Simulation summary

| compound | system | method | remark | result |
|---|---|---|---|---|
| a-HfO2 with an OH site density of 6.7 sites/nm² | reaction [C3H7O]* + Hf(NMe2)4 → NMe2* + [C3H7O]Hf(NMe2)3 (Hf(NMe2)4 = tetrakis(dimethylamido)hafnium) at a full inhibitor layer of isopropanol (bound by iPrOH + OH* → C3H7O* + H2O; 5.0 per nm²), less one molecule per cell,, 1.19 nm² cell | optB88-vdW//r²SCAN+rVV10 | not checked against measurements; an unconfirmed saddle; one patch of a glass that a learned potential made | apparent activation energy relative to the separated reactants 1.97 eV; ΔE‡ (from the adsorbed state) 2.92 eV |
| bare W(110) | reaction [C2H5S]* + HfCl4 → Cl* + [C2H5S]HfCl3* at a full inhibitor layer of diethyl sulfide (bound by Et2S → C2H5S* + C2H5*; 2.7 per nm²), 1.48 nm² cell | r²SCAN+rVV10 | not checked against measurements; the top may be a constrained point on the way into the layer | apparent activation energy relative to the separated reactants -0.40 eV |